Simulation summary

Crystal & Space group & Method & Θ$_D$ (elastic) [K] & experiment \\
\hline
Pd$_5$Os & Cmmm & PBEsol & 359.3 & - \\
CdLiKSe$_2$ & P3m1 & PBEsol & 229.6 & - \\
MoRh2Zn & P4/mmm & PBEsol & 450.5 & - \\
Sc$_3$Te & Cmcm & PBEsol & 331.4 & - \\
CuSbTe2 & Pnma & PBEsol & 191.6 & CuSbTe2 (phase not stated): Debye temperature 175 K \\
ordered Mo$_{0.4}$W$_{0.6}$C & Amm2 & PBEsol & 704.8 & - \\
ordered Mo$_{0.375}$W$_{0.625}$ & Pmm2 & PBEsol & 379.0 & - \\
Bi$_2$KCsO$_5$ & P1 & PBEsol & 153.1 & - \\
AlGa$_3$BAs$_5$ & Imm2 & PET-MAD-S 1.6 (machine-learned potential) & 382.1 & - \\
NiMoGe & Pnma & PBEsol & 377.7 & - \\
RbRhSe2 & R-3m & PBEsol & 260.8 & - \\
ZnSiN2 & I-42d & LDA & 762.4 & - \\